crystal	case	functional	¹⁷O hyperfine coupling (Axx + Ayy + Azz)/3 [MHz]	anisotropic ¹⁷O hyperfine coupling constant b (A∥ = a + 2b) [MHz]	¹⁷O quadrupole coupling constant [MHz]	spin density integrated over the atom's Voronoi cell [electrons]
baddeleyite (O2Zr)	Mo_Zr, charge 0, spin 1, about C1 symmetry, nucleus: O with 1 Mo at 2.02 Å and 2 Zr at 2.07 to 2.17 Å, 2.02 Å from the atom with the most spin	PBEsol on HSE06 geometries	-0.36	-2.45	-2.00	0.056